First-principles data

Q: What does r2SCAN meta-GGA give for Zn-site Ta (Ta_Zn) in wurtzite ZnSe (substitution level 1/24) (remark: doubtful)?
A: The substitution energy is 3.5 eV.

Q: What does r2SCAN meta-GGA give for V substituting for Mo (site 2 of 3) in Ti2Mo5 [R-3m] (1 in 20)?
A: The substitution energy is 0.2 eV.

Q: What does r2SCAN meta-GGA give for Ga-site Pb (Pb_Ga) (site 1 of 3) in Ga3Al4P6As [Cm, monoclinic] (substitution level 1/9)?
A: The substitution energy is 2.4 eV.

Q: What does SevenNet-0 (machine-learned potential) give for O-site Se (Se_O) (2-fold site) in iridium copper oxide IrCu2O5 [C2/c, monoclinic] (substitution level 1/30)?
A: The substitution energy is 2.4 eV.

Task: estimate the PET-OMat-S (machine-learned potential) result for Al-site Au (Au_Al) (next to 8 Al and 4 Ti) in r-TiAl2 (substitution level 1/16).
Answer: substitution energy -0.3 eV

Task: estimate the r2SCAN+D3(BJ) result for Se substituting for Bi (12-fold site) in Ba5Bi2O2 [P4/mmm] (1 in 8) (remark: doubtful: it includes the strain energy of another functional's geometry).
Answer: substitution energy -0.7 eV

Q: What does r2SCAN meta-GGA give for Cl substituting for O in Eu2OI2 [Ibam] (1 in 6) (remark: doubtful: it includes the strain energy of another functional's geometry)?
A: The substitution energy is 2.7 eV.

Task: estimate the AM05 result for Se-site I (I_Se) (site 1 of 2) in barium gallium selenide BaGa2Se4 [Cccm, orthorhombic] (substitution level 1/16) (remark: doubtful: it includes the strain energy of another functional's geometry).
Answer: substitution energy 1.4 eV

Q: What does r2SCAN meta-GGA give for O-site Br (Br_O) in tetragonal rutile VO2 (substitution level 1/16) (remark: doubtful: the cells may differ in a second way, such as a distortion that only some of them made, so their differences needn't come from the stated change)?
A: The substitution energy is 3.4 eV.

Q: What does PET-OMat-S+D3(BJ) (machine-learned potential) give for In-site Si (Si_In) in CrVO4-type InPO4 (substitution level 1/6)?
A: The substitution energy is -0.2 eV.

Q: What does HSE06 hybrid DFT give for Si-site As (As_Si) (next to 3 Mo, 5 Si and 2 W) in W3MoGe2Si6 [C2/m, monoclinic] (substitution level 1/18) (remark: doubtful: it includes the strain energy of another functional's geometry)?
A: The substitution energy is 1.1 eV.

Task: estimate the rVV10 result for Zn-site Sb (Sb_Zn) in ordered Hg0.75Zn0.25S [P-43m, cubic] (substitution level 1/4) (remark: doubtful: it includes the strain energy of another functional's geometry).
Answer: substitution energy 2.1 eV

Task: estimate the BEEF-vdW result for Lu substituting for Sn in Ti2Sn [P63/mmc] (1 in 12) (remark: doubtful: it includes the strain energy of another functional's geometry).
Answer: substitution energy 2.1 eV

Q: What does DFT (PBEsol) give for Ni-site Pt (Pt_Ni) (site 1 of 3) in Ni-Sn compound Ni7Sn [P-6m2, hexagonal] (substitution level 1/21)?
A: The substitution energy is -0.6 eV.

Q: What does r2SCAN meta-GGA give for O-site H (H_O) (site 3 of 7) in Al2Ti2GeO9 [C2/m, monoclinic] (substitution level 1/18)?
A: The substitution energy is 3.8 eV.

Q: What does BEEF-vdW give for Zn substituting for Au (next to 7 In and 1 Sb) in Au3In4Sb2 [P3m1] (1 in 12) (remark: doubtful: it includes the strain energy of another functional's geometry)?
A: The substitution energy is 0.6 eV.